First-principles data

According to PBEsol ΔSCF on r2SCAN geometries, N_O–N_O in rhombohedral LaAlO3 (No. 167) (charge 0, atom: N with 1 N at 1.67 Å, 2 Al at 1.89 to 2.10 Å and 4 La at 2.50 to 2.99 Å, part of the defect) (remark: such values missed their lab check) has a ΔEB(N 1s) relative to N_O (q = -1) of 2.14 eV.

At the r²SCAN level, Ge3N4 (No. 176) (β-Si3N4 structure, (01-10)[0001] shear, other stress components relaxed) shows a relative volume change at 21% shear strain of -1.6 % and a relative volume change at 22.8% shear strain of -2.0 %.

According to HSE06 on r2SCAN+rVV10 geometries, scandium-doped o-HfO2 (Pbcn), dopant content 6.25% of cation sites, compensating oxygen-vacancy content 1.56% of oxygen sites (-2% biaxial strain relative to the polar phase's (001) plane, lowest-energy orientation for this phase, one Hf30Sc2O63 SQS cell) (remark: not checked against measurements) has a relative energy with respect to the ferroelectric Pca2_1 film of -19.8 meV per formula unit.

According to ωB97M-V//ωB97X-D3(BJ), the gas-phase dissociative electron attachment e⁻ + MnCp(CO)(PF3) → MnCp(CO)⁻ + PF3 (remark: not checked against measurements; a ground state's spin is unsure; spin-contaminated) has a thermochemical onset at 0 K of 0.35 eV.

According to r2SCAN with half a core hole, an O atom (neighbours Ga at 1.83 Å (which has 4 O), Ga at 1.87 Å (4 O), Ga at 2.02 Å (6 O); 3.39 Å from the defect) at an O vacancy (charge +2; the missing O was bonded to 1 In and 2 Ga; nearest metals Ga at 2.6 Å, In at 2.7 Å, Ga at 3.1 Å, Ga at 3.3 Å and Zn at 3.4 Å) in amorphous phase of In-Ga-Zn-O with 1:4:1 cation stoichiometry (remark: such values missed their lab check; a learned potential made the glass; includes a lasting rearrangement of the glass) has an O K-edge XAS onset shift vs. the same atom in the defect-free structure of 0.15 eV and an O K-edge XANES centroid shift (same atom, with defect minus without) of -0.14 eV.

According to r2SCAN+rVV10, a single Si adatom on Ir(100) has a dTS(ad–Ir), shortest, lowest-barrier hop of 2.31 angstrom, a height above the topmost atom of the clean surface at the saddle point of the lowest-barrier hop of 1.90 angstrom, a Bader charge at the saddle point of the lowest-barrier hop of 1.04 e and an absolute Hirshfeld spin moment of the adatom at the saddle point of the easiest hop of 0.00 μB.

At the HSE06 on r2SCAN geometries level, an O atom (bonded to 1 In, 1 Ga and 1 Zn; to 2 In, 1 Ga and 1 Zn without the defect; 3.61 Å from the defect) at interstitial H (charge -1; as a hydroxyl; nearest metals In at 2.6 Å, Ga at 2.8 Å, In at 2.9 Å, Ga at 3.0 Å and In at 3.1 Å) in amorphous phase of In-Ga-Zn-O with 2:3:1 cation stoichiometry (remark: such values missed their lab check; a learned potential made the glass; metals trap two of the electrons, and in HSE06 such forms are almost never as stable as charge +1; includes a lasting rearrangement of the glass) shows a C_Q (e²qQ/h) of ¹⁷O of 4.56 MHz.

At the HSE06 level, extra H atom at an interstitial site near the amorphous Al2O3/amorphous Si3N4 interface (depth of 4.6 Å in amorphous Al2O3 from interface 1, 1 O neighbor(s) in charge state +1, 1 Al neighbor(s) in charge state -1) (remark: one site in one model; the H stays a proton, with its electrons on the stack's own atoms; this method missed its lab check) shows an isotropic hyperfine coupling constant A_iso of the 27Al nucleus with the most spin density, charge state 0 of 821.1 MHz.